Calculated properties

La2Zn3Ag5 (space group C2) by hybrid DFT (HSE06) (remark: doubtful: it includes the strain energy of another functional's geometry) → mixing enthalpy with respect to Cmcm LaZn$_4$ and Cmcm LaAg$_4$ 7.183 meV atom⁻¹